Crystal, Symmetry, Case, Method, Strain normal to the (0001) plane [%]
Al4Te2SeS, P3m1, -0.8% biaxial strain in the (0001) plane, PBE+D3(BJ), 0.540